{"formula": "hydroxylated α-Al2O3(0001) (15.3 bridging OH/nm²)", "case": "band of the rock of CH3 bonded to Si (mixed with the antisymmetric Si-C stretch of CH3 bonded to Si; the 3rd highest in wavenumber of 3 such; 2 modes per cell) at the reacting site before the step O-SiMe3* + AlMe3 → O-AlMe2* + SiMe4 (earlier: SiMe3(NMe2) binds at O-H and loses NMe2 as HNMe2), lateral cell size 1.4 nm²", "xc": "DFT (PBEsol)", "remark": "not checked against measurements", "infrared intensity per cell for polarization perpendicular to the surface [km/mol]": 2.8}
{"formula": "wurtzite ZnO", "sg": "P63mc", "case": "N on O's site next to Na on Zn's site, charge +2, spin 1, about C1 symmetry, nucleus: Zn with 3 O at 1.92 to 1.94 Å and 1 N at 2.10 Å, 2.1 Å from the atom with the most spin", "xc": "HSE06 hybrid DFT", "eQV_zz/h (⁶⁷Zn) [MHz]": 34.7, "quadrupolar asymmetry parameter η_Q": 0.17, "N↑ − N↓ in the atom's Voronoi cell [electrons]": 0.053, "spin-up minus spin-down s occupation in the atom's PAW sphere [electrons]": 0.003, "p contribution to the site's PAW-sphere spin magnetisation [electrons]": 0.021, "N_d↑ − N_d↓ in the atom's PAW sphere [electrons]": 0.026}
{"formula": "SiH3CH3* → SiH2CH3* + H* on the Si-terminated Mo3Si(110) surface with 3.0 CO/nm² preadsorbed", "case": "simulation cell of 1.35 nm² in the surface plane", "xc": "harmonic transition-state theory on RPBE//rev-vdW-DF2", "log10(k_f/s⁻¹) at 200 °C": 10.3, "log10(k_f/s⁻¹) at 300 °C": 10.6, "log10(k_f/s⁻¹) at 400 °C": 10.9, "log10 of the reverse rate coefficient in s⁻¹ per surface site at 300 °C, for unit coverages of the reacting species": 10.1, "log10 of the probability of reaction per impinging gas molecule at 300 °C, provided the layer does not block it": -0.5}
{"formula": "amorphous In-Ga-Zn oxide (In:Ga:Zn = 10:1:1)", "case": "O atom (bonded to 3 In; to 4 In without the defect; 3.11 Å from the defect) at interstitial H (charge +1; as a hydroxyl; nearest metals In at 2.7 Å, In at 2.7 Å, In at 2.9 Å, Zn at 3.1 Å and In at 3.1 Å)", "xc": "r2SCAN meta-GGA", "remark": "such values missed their lab check; a learned potential made the glass", "¹⁷O quadrupolar coupling constant C_Q [MHz]": 3.89, "η_Q": 0.48}
{"formula": "Rh(acac)(CO)2* → Rh(acac)(CO)* + CO* on Rh(211)/NH (7.9 NH per nm²)", "case": "1.78 nm² cell, acac: acetylacetonate", "xc": "harmonic transition-state theory on optB88-vdW//rev-vdW-DF2", "remark": "the same calculation in rev-vdW-DF2 missed its lab check on clean surfaces' barriers; the barrier may be too high, as the path starts above the reactants' lowest state; the layer rearranges into a higher form than its reference, and a lower one may exist; may be too fast, as any rise to the separated fragments isn't counted", "log10(k_f/s⁻¹) at 200 °C": 8.5, "log10(k_f/s⁻¹) at 300 °C": 9.4, "log10(k_f/s⁻¹) at 400 °C": 9.9, "log10 of the probability of reaction per impinging gas molecule at 300 °C, provided the layer does not block it": 0.0}
{"formula": "monoclinic HfO2(001) on amorphous SiO2", "case": "Si atom (bonded to 3 O at 1.66 to 1.71 Å and 1 Hf at 3.08 Å; 1.3 Å from the defect's centre; 0.7 Å into the amorphous SiO2 from the interface) at an O vacancy (charge 0; 0.6 Å into the amorphous SiO2 from the interface) in a stack", "xc": "PBEsol ΔSCF on HSE06 geometries", "remark": "atoms' shifts narrowly missed their lab check; one small model of the interface; the frozen core made Si's shifts 12% too large in test molecules", "XPS binding-energy shift of Si 2p from the same atom's defect-free value [eV]": -1.19, "initial-state contribution to the Si 2p core-level shift relative to the same atom without the defect [eV]": -0.62, "core-hole screening contribution to the Si 2p shift with respect to the same atom in the absence of the defect [eV]": -0.57}
{"formula": "EtSH adsorbed on diamond(111), with one H on each top C atom", "case": "coverage 1.14 × 10¹⁴ cm⁻², molecular state", "xc": "r2SCAN+rVV10", "remark": "not checked against measurements", "electronic adsorption energy ΔE_ads, exothermic negative [eV]": -0.31}
{"formula": "monoclinic hafnia", "case": "Al–La defect pair (Al_Hf–La_Hf), most stable geometry for each charge state", "xc": "DD-r2SCAN", "remark": "not checked against measurements", "V_rel (q = -2, E_F = VBM) [Å3]": 11.5, "relaxation volume for q = -2, E_F at the CBM [Å3]": 9.0, "gradient of formation energy against tensile biaxial strain, (001) plane, charge -2, p-type limit (E_F at VBM) [meV/%]": -124, "strain derivative of the defect formation energy under uniaxial tension along [100], charge state -2, Fermi level at the VBM [meV/%]": -153}
{"formula": "a-InGaZnO (In:Ga:Zn = 1:3:2)", "case": "In atom (with a share of the trapped electrons; neighbours O at 2.10, 2.21, 2.23 and 2.56 Å; nearest metal Zn at 2.57 Å; 2.73 Å from the defect) at interstitial H (charge -1; as a hydroxyl; nearest metals Zn at 2.4 Å, Zn at 2.4 Å, Zn at 2.4 Å, Ga at 2.6 Å and In at 2.7 Å)", "xc": "r2SCAN meta-GGA", "remark": "not checked against measurements; a learned potential made the glass; metals trap two of the electrons, and in HSE06 such forms are almost never as stable as charge +1; includes a lasting rearrangement of the glass; without the cell's charged background, about 0.2 eV higher per unit of positive charge; with the core hole its sign may differ", "In 1s binding energy shift without final-state effects, relative to the In average in the defect-free film [eV]": -0.31, "defect-induced initial-state shift in the In 1s binding energy of the same atom [eV]": -0.15}
{"formula": "the product complex of the gas-phase abstraction Ir(Me-amd)(CO)2 + OH → Ir(CH3NC(CH3)NCH2)(CO)2 + H2O", "case": "doublet; Me-amd: N,N'-dimethylacetamidinate", "xc": "ωB97M-V//ωB97X-D3(BJ)", "remark": "not checked against measurements", "ΔH(298 K) relative to separated reactants [kJ mol⁻¹]": -146.7}
{"formula": "aqueous cleavage of the B-O bond of [B(OH)F2-OSiH3]⁻ (a cluster model of borosilicate glass) by HF with H3O⁺", "case": "3 explicit H2O added, c(etchant) = 1 mol/L, etchant parts already associated, dissociative", "xc": "B3LYP-D4/C-PCM", "remark": "this method missed its lab check", "Gibbs free energy increase at 25 °C between the two points that define the ωB97M-V barrier [kJ mol⁻¹]": 53.8}
{"formula": "Mo2C (dimolybdenum carbide)", "sg": "Pbcn", "case": "Ga at the C position (Ga_C), Δμ_i ≤ 0 and vacancy E_f ≥ 0 as the only bounds on the rich limits, no limits from other compounds", "xc": "optB86b-vdW on r2SCAN geometries", "remark": "not checked against measurements", "heat of solution of bulk gallium at the Mo-rich limit [eV]": 4.00, "heat of solution of bulk gallium at the C-rich limit [eV]": 4.56}
{"formula": "NbN", "sg": "Fm-3m", "case": "under a constant hydrostatic pressure of 8 GPa, in shear on (110) along [1-10], other stresses relaxed, stress and strain counted from the hydrostatic state", "xc": "r2SCAN meta-GGA", "remark": "in r2SCAN the structure is unstable, or nearly so, even before it's strained", "strain enthalpy at 1.4% shear strain [meV/atom]": 2.0, "strain enthalpy at 3.5% shear strain [meV/atom]": 12.0, "strain enthalpy at 7% shear strain [meV/atom]": 45.5, "strain enthalpy at 10.5% shear strain [meV/atom]": 97.1, "strain enthalpy at 14% shear strain [meV/atom]": 160.4, "strain enthalpy at 17.5% shear strain [meV/atom]": 230.5}
{"formula": "WSi2", "sg": "I4/mmm", "case": "N migration by the interstitial mechanism", "xc": "r2SCAN meta-GGA", "remark": "not checked against measurements", "diffusion barrier in the (001) plane without zero-point correction [eV]": 0.92, "ZPE-corrected diffusion barrier in the (001) plane [eV]": 0.89}
{"formula": "the gas-phase reaction Hf(MeCp)2(CH3)2 + SiF(OH)(OSiH3)2 → Hf(OSiF(OSiH3)2)(MeCp)2(CH3) + CH4", "case": "second reactant: a molecular model of a silanol beside a fluoride; surface modeled: silica", "xc": "transition-state theory with Eckart tunneling on PBE0-D3(BJ)//ωB97X-D3(BJ)", "remark": "not checked against measurements; overstated, as the saddle lies below the reactants", "base-10 logarithm of the limiting high-pressure rate constant k_∞ in cm³ molecule⁻¹ s⁻¹ at 100 °C": -18.2, "base-10 logarithm of the limiting high-pressure rate constant k_∞ in cm³ molecule⁻¹ s⁻¹ at 200 °C": -18.2, "base-10 logarithm of the limiting high-pressure rate constant k_∞ in cm³ molecule⁻¹ s⁻¹ at 300 °C": -18.2, "base-10 logarithm of the limiting high-pressure rate constant k_∞ in cm³ molecule⁻¹ s⁻¹ at 400 °C": -18.1}
{"formula": "amorphous InGaZnO4 with a surface OH density of 6.9 nm⁻²", "case": "band of the antisymmetric C-H stretch of CH3 bonded to C (6 modes per cell) at the reacting site before the step O-SiH2(NHtBu)* + H2O → O-SiH2(OH)* + tBuNH2 (earlier: SiH2(NHtBu)2 binds at O-H and loses NHtBu as tBuNH2), lateral cell size 1.2 nm²", "xc": "r2SCAN+rVV10", "remark": "one small patch, and a learned potential made the glass", "average length of the stretching bonds [Å]": 1.094, "k_∥ (Cartesian, interatomic, along the bond) [eV/Å²]": 29.6}
{"formula": "the aqueous equilibrium [Pb(C3H3O4)(H2O)3]⁺ ⇌ [Pb(C3H2O4)(H2O)3] + H⁺", "case": "ligand, in any protonation state: malonate", "xc": "PBE0-D3(BJ)/SMD//B3LYP-D4 with 12 explicit outer waters", "remark": "the same calculation in ωB97M-V/SMD missed its lab check; the method's mean absolute error on like measurements is 2.2 log units", "acid dissociation exponent at 25 °C": -1.9}
{"formula": "surface decomposition of IrO(chd)* to Ir(chd)* + O* on Ir(111)", "case": "chd: 1,3-cyclohexadiene", "xc": "harmonic transition-state theory on RPBE//rev-vdW-DF2", "remark": "an adsorbate's ring lies on the surface, and has nearly left its metal", "log10(k_f/s⁻¹) at 200 °C": 13.0, "log10(k_f/s⁻¹) at 300 °C": 13.1, "log10(k_f/s⁻¹) at 400 °C": 13.1}
{"formula": "gaseous HfCp2F", "case": "name: bis(cyclopentadienyl)fluorohafnium", "xc": "G0W0@ωB97X-D3(BJ)//ωB97X-D3(BJ)", "remark": "not checked against measurements", "binding energy of the occupied level numbered 7 from the HOMO, degenerate sets counted once [eV]": 13.1, "binding energy of the occupied level numbered 8 from the HOMO, degenerate sets counted once [eV]": 13.2, "binding energy of the occupied level numbered 9 from the HOMO, degenerate sets counted once [eV]": 13.3, "binding energy of the occupied level numbered 10 from the HOMO, degenerate sets counted once [eV]": 13.5, "binding energy of the occupied level numbered 11 from the HOMO, degenerate sets counted once [eV]": 13.9, "binding energy of the occupied level numbered 12 from the HOMO, degenerate sets counted once [eV]": 14.0}
{"formula": "Si0.5Ge0.5(100), with OH on each dimer's Si and H on its Ge, on alternate sides of the row", "case": "band of the Ge-H stretch of GeH bonded to three Si (one mode per cell) at the reacting site after the step O-H* + HfCl4 → O-HfCl3* + HCl, 1.2 nm² cell", "xc": "DFT (PBEsol)", "remark": "one random arrangement of the alloy; the product may have lower forms", "average length of the stretching bonds [Å]": 1.543}
{"formula": "an extra Co atom in amorphous Zn2SiO4", "case": "charge +2, mean over cells", "xc": "r2SCAN meta-GGA", "remark": "a learned potential made the glass", "Bader atomic charge of Co at the TS of the hop [e]": 1.29, "total spin magnetic moment at the top of the migration barrier [μB]": 3, "nearest-neighbor distance of Co at the transition state of migration [Å]": 1.93, "elastic strain energy of the glass network at the migration transition state [eV]": 3.01}
{"formula": "anatase-based superlattice with TiO2 and HfO2 layers parallel to the (100) plane", "case": "3 and 1 cation planes in turn, stress-free, space group P21/m, the ideal anatase cell's axes, single domain at 0 K and fixed strain", "xc": "DFT-LDA", "remark": "the same calculation in r2SCAN+rVV10 missed its lab check", "smallest eigenvalue of the static dielectric tensor": 23.6, "intermediate principal component of the diagonalized static dielectric tensor": 55.3, "largest eigenvalue of the static dielectric tensor": 71.0}
{"formula": "unsupported (0001) film of hexagonal (P-3m1) La2O3, 4 cation layers thick", "case": "3 NH in place of O on every face per 53 Å² cell, 2×2 surface cell, indices w.r.t. the 3.9 × 3.9 × 6.1 Å cell", "xc": "one-shot HSE06 on r2SCAN+rVV10 orbitals and geometries", "remark": "this method missed its lab check; sensitive to the arrangement of H; the k-mesh can miss a band edge", "ionization energy (IE) from the bulk VBM to the mean vacuum level of the two faces [eV]": 6.18}
{"formula": "the reaction SiCl2CH2CHCH2* → CH2CHCH2* + SiCl2* on Ni/Si-terminated NiSi(010) (axes b < a < c)", "xc": "harmonic transition-state theory on r2SCAN+rVV10//rev-vdW-DF2", "remark": "the same calculation in rev-vdW-DF2 missed its lab check on barriers; the saddle has no imaginary mode on a rigid slab", "log10(k_f/s⁻¹) at 200 °C": -0.4, "log10(k_f/s⁻¹) at 300 °C": 1.9, "log10(k_f/s⁻¹) at 400 °C": 3.5, "log10 of the reverse rate coefficient in s⁻¹ per surface site at 300 °C, for unit coverages of the reacting species": 1.8}